Task: estimate the hybrid DFT (HSE06) result for cubic perovskite RbPbCl3 [Pm-3m].
Answer: heat of formation -1.56 eV per atom

Q: What does AM05 give for Zr2FeAu [Pmc2_1] (remark: doubtful: it includes the strain energy of another functional's geometry)?
A: The heat of formation is -0.34 eV per atom.

Task: estimate the DFT (r2SCAN) result for Ir4ZnGa3 [R-3m].
Answer: heat of formation -0.45 eV per atom

Task: estimate the PET-OMat-S (machine-learned potential) result for In5NSb4 [R3m].
Answer: heat of formation 0.13 eV per atom